First-principles data

orthorhombic Ni₂Si (space group Pnma), point defect Sᵢ, another low site, S next to 5 Ni and 2 Si, 1.54 Å from the nearest ideal Si site by PBEsol on rescaled r2SCAN geometries (remark: not checked against measurements; the small cell strains the interstitial, raising its energy) -> E − E_ref (no ZPE, ref. = most stable site in r2SCAN, with S adjacent to 4 Ni + 2 Si) 0.01 eV
Ta (space group P42/mnm), interstitial H, another low site, H next to 4 Ta, 1.93 Å from the nearest ideal Ta site by r²SCAN (remark: not checked against measurements) -> E − E_ref (no ZPE, ref. = most stable site in r2SCAN, with H adjacent to 4 Ta) 0.06 eV